Calculated properties

When LaBaON [Pmc2$_1$] is calculated with r²SCAN shifted to the HSE06 gap, the long-wavelength refractive index is 2.21, the ion-clamped dielectric constant is 4.88, the optical constant n at 589 nm is 2.37, the double refraction at long wavelengths is 0.163, the birefringence value (Δn) at λ = 589 nm is 0.227 and the direct absorption onset at α = 1 μm⁻¹ is 2.59 eV.
When Sc2Mn2Zn15 [R-3m] is calculated with DFT (r2SCAN), the nearest-neighbour Zn–Zn distance is 2.51 angstrom, the nearest-neighbour Mn–Mn distance is 2.53 angstrom and the shortest Sc–Zn distance is 3.09 angstrom.
We ran DFT (r2SCAN) on ZnPt$_2$Ba [R$\bar{3}$m] and found that its interband contribution to ε$_2$ at 3 eV is 9.1 and its interband contribution to ε$_2$ at 5 eV is 5.4.
When RuCoHfSc [F$\bar{4}$3m] is calculated with DFT (r2SCAN), the unscreened free-electron (Drude) plasma energy is 4.10 eV, the lowest plasmon energy is 13.69 eV, the percentage of solar radiation absorbed by an opaque slab is 48 %, the visible light transmission (VLT) through a 10 nm film is 22 % and the mean imaginary part of the interband dielectric function from 800 to 2500 nm is 26.
We ran DFT (r2SCAN) on La2NiGa [P21/m] and found that its C11 is 92.5 GPa, its C12 is 38.9 GPa, its C13 is 50.2 GPa, its C22 is 101 GPa, its C23 is 33.7 GPa and its C33 is 81.7 GPa.
We ran DFT (r2SCAN) on GaRuLa$_3$ [Pnma] and found that its Bader partial charge averaged over La sites is 1.05 e, its Bader partial charge averaged over Ru sites is -1.70 e and its Bader partial charge averaged over Ga sites is -1.45 e.
When ScZrGe2 [Amm2] is calculated with DFT (r2SCAN), the nearest-neighbour Ge–Ge distance is 2.66 angstrom, the shortest Sc–Ge distance is 2.73 angstrom and the shortest Zr–Ge distance is 2.76 angstrom.
When RhLa$_6$Ge$_2$S$_{14}$ [P1] is calculated with DFT (r2SCAN), the net spin moment is 0.04 Bohr magnetons per atom.
When Ra$_2$PoO$_4$ [I4/mmm] is calculated with DFT (r2SCAN), the in-plane (ab) hole effective mass is 0.094 m₀.
When GeAt$_2$ [P$\bar{3}$m1] is calculated with r²SCAN shifted to the HSE06 gap + SOC, the calculated absorption onset relative to the band gap is 0.14 eV, the direct absorption onset at α = 10 μm⁻¹ is 1.72 eV, the direct contribution to the absorption coefficient at 589 nm is 21 per μm and the ideal PCE at 0.5 μm absorber thickness (direct transitions only) is 29.2 %.
When InScPb$_2$Br$_8$ [P2/m] is calculated with r²SCAN+rVV10 shifted to the HSE06 gap, the 589 nm refractive index for polarization 44° off the c-axis is 2.24, the n (λ = 589 nm, E at 43° to a) is 2.29 and the index of refraction along b at a wavelength of 589 nm is 2.45.
We ran DFT (r2SCAN) on Al$_3$Fe$_4$Mn [P4/mmm] and found that its mean imaginary part of the interband dielectric function from 800 to 2500 nm is 43.
We ran r²SCAN+rVV10 on HgS [P42/mnm] and found that its Bader partial charge averaged over Hg sites is 0.60 e and its Bader partial charge averaged over S sites is -0.60 e.
We ran DFT (r2SCAN) on MnTiB [P$\bar{6}$2m] and found that its average Bader volume of Ti is 9.0 Å³, its average Bader volume of Mn is 11.6 Å³ and its average Bader volume of B is 11.8 Å³.
We ran r²SCAN+rVV10 on NaSbTeSe [R3m] and found that its atomic volume is 28.2 Å³ per atom.
We ran r²SCAN+U on V$_{13}$BaO$_{18}$ [P1] and found that its net spin moment is 0.09 Bohr magnetons per atom.